compound	space group	functional	me* [m_0]
KAg2AsBr6	R3	r2SCAN+rVV10	0.92
CuCd2(PO4)2	P-1, #2	r²SCAN	42.00